DFT results

formula  symmetry  case  method  remark  substitution energy [eV]
WC-type NbN  P-6m2  Li substituting for Nb, 1 in 18  r2SCAN meta-GGA  -  2.26
magnesium zinc rhodium oxide MgZnRhO4  Imma  boron-for-zinc substitution, substituted fraction x = 1/4  MACE-MPA-0 (machine-learned potential)  -  -1.89
strontium calcium arsenide SrCa2As2  P-3m1  magnesium-for-calcium substitution, substituted fraction x = 1/12  PET-OMat-S (machine-learned potential)  -  0.67
Ag2Al  P2/m  Hg substituting for Ag (next to 10 Ag and 2 Al), 1 in 16  MACE-MPA-0 (machine-learned potential)  -  0.42
In5N3P2  Cm  mercury-for-indium substitution (site 3 of 5), substituted fraction x = 1/15  HSE06 hybrid DFT  -  1.18
intermetallic BaCaCuAl  R3m  nickel-for-aluminum substitution, substituted fraction x = 1/7  OFR2  doubtful: it includes the strain energy of another functional's geometry  0.41
Mo6IrCu  Pm-3  Pt substituting for Cu, 1 in 4  SevenNet-0 (machine-learned potential)  -  -1.24
Ge7SSe3Te3  Cm  bismuth-for-germanium substitution (site 2 of 7), substituted fraction x = 1/28  HSE06 hybrid DFT  -  0.69